Computed values

aqueous conversion of [CaF(H2O)7]⁺ (square antiprismatic, singlet) to [CaF(H2O)6]⁺ (capped trigonal prismatic, singlet), balancing H2O in the liquid state | ωB97M-V/SMD//B3LYP-D4 with 12 explicit outer waters and a learned potential's vibrations (remark: not checked against measurements; unsure by about 10 kJ/mol) | standard Gibbs energy difference (products − reactants) at 25 °C: 0.0 kJ/mol
aqueous conversion of [In(C4H5O6)(H2O)5]²⁺ (octahedral, singlet, ligand bound by 1 carboxyl O, protonated at alcohol O ×2 and carboxyl O) to [In(C4H5O6)(H2O)4]²⁺ (octahedral, singlet, ligand bound by 1 alcohol OH and 1 carboxyl O, protonated at alcohol O, carboxyl O and coordinated alcohol O), balanced by liquid water; ligand, in any protonation state: L-tartrate | LC-ωPBE-D3(BJ)/SMD//B3LYP-D4 with no outer waters (remark: not checked against measurements) | standard Gibbs energy difference (products − reactants) at 25 °C: -4.0 kJ/mol
aqueous conversion of [In(NCS)(H2O)5]²⁺ (octahedral, singlet, ligand bound by 1 N) to [In(NCS)(H2O)6]²⁺ (pentagonal bipyramidal, singlet, ligand bound by 1 N), balanced by liquid water; ligand, in any protonation state: thiocyanate | r2SCAN-D4/SMD//B3LYP-D4 with no outer waters (remark: not checked against measurements) | standard Gibbs energy difference (products − reactants) at 25 °C: 17.1 kJ/mol
aqueous conversion of [Ga(C6H5O7)(H2O)3] (octahedral, singlet, ligand bound by 1 alcohol O and 2 carboxyl O, protonated at carboxyl O) to [Ga(C6H6O7)(OH)(H2O)] (trigonal bipyramidal, singlet, ligand bound by 1 alcohol OH and 2 carboxyl O, protonated at carboxyl O and coordinated alcohol O), balanced by liquid water; ligand, in any protonation state: citrate | PBE0-D3(BJ)/SMD//B3LYP-D4 with no outer waters (remark: not checked against measurements) | standard Gibbs energy difference (products − reactants) at 25 °C: 18.4 kJ/mol
aqueous conversion of [TiO(H3SiO4)(OH)2]⁻ (tetrahedral, singlet, ligand bound by 1 O, protonated at O ×3) to [Ti(H3SiO4)(OH)4]⁻ (trigonal bipyramidal, singlet, ligand bound by 1 O, protonated at O ×3), balanced by liquid water; ligand, in any protonation state: silicate | r2SCAN-D4/SMD//B3LYP-D4 with no outer waters (remark: not checked against measurements) | standard Gibbs energy difference (products − reactants) at 25 °C: 9.3 kJ/mol
aqueous conversion of [YF(H2O)7]²⁺ (dodecahedral, singlet) to [YF(H2O)8]²⁺ (capped square antiprismatic, singlet), balancing H2O in the liquid state | LC-ωPBE-D3(BJ)/SMD//B3LYP-D4 with no outer waters (remark: not checked against measurements) | standard Gibbs energy difference (products − reactants) at 25 °C: 20.2 kJ/mol
the aqueous conversion of [WO2(H2PO4)(OH)(H2O)2] (octahedral, singlet, ligand bound by 1 phosphoryl O, protonated at phosphoryl O ×2) to [WO2(H3PO4)(OH)2(H2O)] (octahedral, singlet, ligand bound by 1 phosphoryl O, protonated at phosphoryl O ×3), balanced by liquid water; ligand, in any protonation state: phosphate | ωB97M-V/SMD//B3LYP-D4 with 12 explicit outer waters and a learned potential's vibrations (remark: not checked against measurements; unsure by about 10 kJ/mol) | standard Gibbs energy difference (products − reactants) at 25 °C: 9.0 kJ/mol
aqueous conversion of [MoO2(C2H3O2)(C2H4O2)(OH)(H2O)] (octahedral, singlet, ligand bound by 2 carboxyl O, protonated at carboxyl O) to [MoO2(C2H3O2)(C2H4O2)(OH)] (octahedral, singlet, ligand bound by 3 carboxyl O, protonated at carboxyl O), balanced by liquid water; ligand, in any protonation state: acetate | ωB97M-V/SMD//B3LYP-D4 with 12 explicit outer waters and a learned potential's vibrations (remark: not checked against measurements; unsure by about 10 kJ/mol) | standard Gibbs energy difference (products − reactants) at 25 °C: 25.0 kJ/mol
aqueous conversion of [VOF4(H2O)]⁻ (distorted octahedral, singlet) to [VOF4]⁻ (square pyramidal, singlet), balancing H2O in the liquid state | ωB97M-V/SMD//B3LYP-D4 with no outer waters (remark: not checked against measurements) | standard Gibbs energy difference (products − reactants) at 25 °C: -6.5 kJ/mol
aqueous conversion of [Bi(H2PO4)(OH)(H2O)4]⁺ (pentagonal pyramidal, singlet, ligand bound by 1 phosphoryl O, protonated at phosphoryl O ×2) to [Bi(H2PO4)(OH)(H2O)3]⁺ (square pyramidal, singlet, ligand bound by 1 phosphoryl O, protonated at phosphoryl O ×2), balanced by liquid water; ligand, in any protonation state: phosphate | ωB97M-V/SMD//B3LYP-D4 with no outer waters (remark: not checked against measurements) | standard Gibbs energy difference (products − reactants) at 25 °C: 0.1 kJ/mol
aqueous conversion of [CuBr(H2O)4]⁺ (square pyramidal, doublet) to [CuBr(H2O)5]⁺ (octahedral, doublet), balancing H2O in the liquid state | r2SCAN-D4/SMD//B3LYP-D4 with no outer waters (remark: not checked against measurements) | standard Gibbs energy difference (products − reactants) at 25 °C: 5.2 kJ/mol
aqueous conversion of [Bi(H2O2)(OH)(H2O)4]²⁺ (distorted pentagonal pyramidal, singlet, ligand bound by 1 OH, protonated at O and coordinated O) to [Bi(HO2)(H2O)5]²⁺ (pentagonal pyramidal, singlet, ligand bound by 1 O, protonated at O), balanced by liquid water; ligand, in any protonation state: peroxide | ωB97M-V/SMD//B3LYP-D4 with no outer waters (remark: not checked against measurements) | standard Gibbs energy difference (products − reactants) at 25 °C: 1.2 kJ/mol